First-principles data

We ran r2SCAN molecular dynamics on one impact of a neutral 25 eV Ar atom on clean Si(100)-p(2×2) with buckled dimers (launched straight down at a 0 K slab, toward a spot 0.1 Å from the highest Si atom, on a line 0.10 Å from a top Si and 1.82 Å from another Si 1.4 Å below the top, depths counted down from the highest host atom, negative values lying above it) (remark: one trajectory, not a mean) and found that its distance from the projectile to its nearest atom (at 1.2 fs) is 3.78 Å, its distance from the projectile to its nearest atom (at 7.1 fs) is 3.13 Å, its distance from the projectile to its nearest atom (at 13.1 fs) is 2.49 Å, its distance from the projectile to its nearest atom (at 19.2 fs) is 1.89 Å, its distance from the projectile to its nearest atom (at 26.4 fs) is 1.53 Å and its distance from the projectile to its nearest atom (at 28 fs) is 1.57 Å.